compound; space group; case; theory; ΔEf [eV atom⁻¹]
Hf3CN2; C2/m, no. 12; ordering with C2/m symmetry, 44% of pairs unlike; GGA-PBE; -1.56
HgCdBeSe3; P3m1, no. 156; -; r²SCAN; -0.54
Ni4Cu5Sn3; P3m1; -; SevenNet-0 (machine-learned potential); -0.06
Al3B5C; Amm2, no. 38; -; SevenNet-0 (machine-learned potential); 0.01